DFT results

PBE+D3(BJ) gives trigonal HfSeS [P-3m1] (under biaxial strain of -1.5% in the (0001) plane) an out-of-plane strain normal to (0001) of 0.610 %.
PBEsol gives rhombohedral InGa4P2Sb3 [R3m] (under biaxial strain of +0.75% in the (0001) plane) an out-of-plane strain normal to (0001) of -0.365 %.
PBEsol predicts that GaN (under biaxial strain of +0.75% in the (0001) plane) has an out-of-plane strain normal to (0001) of -0.357 %.
PBE+D3(BJ) predicts that 3R-WS2 (under biaxial strain of -3.6% in the (0001) plane) has an out-of-plane strain normal to (0001) of 1.848 %.
PBEsol predicts that rhombohedral Sc6InN7 [R-3m] (under biaxial strain of -1.5% in the (0001) plane) has an out-of-plane strain normal to (0001) of 0.734 %.
PBE gives trigonal TiMoN2 [P3m1] (under biaxial strain of +1.2% in the (0001) plane) an out-of-plane strain normal to (0001) of -0.724 %.
PBEsol gives rhombohedral MnSnO3 [R3c] (under biaxial strain of +1% in the (0001) plane) an out-of-plane strain normal to (0001) of -1.109 %.
PBE+D3(BJ) predicts that trigonal NbMoS2Se2 [P3m1] (under biaxial strain of -1.6% in the (0001) plane) has an out-of-plane strain normal to (0001) of 0.588 %.
PBEsol gives trigonal Sn2Si6C7Ge [P3m1] (under biaxial strain of -1% in the (0001) plane) an out-of-plane strain normal to (0001) of 3.119 %.
PBEsol gives rhombohedral Li4NCl [R-3m] (under biaxial strain of -1% in the (0001) plane) an out-of-plane strain normal to (0001) of 0.425 %.
LDA gives In3P2As [P3m1] (-0.75% biaxial strain in the (0001) plane) an out-of-plane strain normal to (0001) of 0.471 %.
PBE predicts that trigonal NbSiC2 [P3m1] (under biaxial strain of +1.6% in the (0001) plane) has an out-of-plane strain normal to (0001) of -1.008 %.